Calculated properties

We ran SOGGA on SrGe2I6 (space group C2/m) and found that its conduction-band effective mass is 0.47 m_e.
When CoPtSi4 (space group P4/mmm) is calculated with DFT (LDA), the V/N is 13.8 Å³/atom.
When Nb4VMo (space group P-3m1) is calculated with DFT-PBEsol, the (ρλ)_ab is 5.749 10⁻¹⁶ Ω m², the c-axis resistivity scaling figure of merit (ρ_0λ) is 5.207 10⁻¹⁶ Ω m², the polycrystalline Poisson's ratio ν (Hill average) is 0.419, the aggregate compressional wave velocity V_P is 5.234 km/s, the S-wave velocity of the polycrystalline material is 1.955 km/s and the θ_D from elastic constants is 260.2 K.
When Gd3ScC (space group Pm-3m) (using the Gd3ScO cell parameters) is calculated with hybrid DFT (HSE06), the computed VBM–CBM gap is 0.00 eV.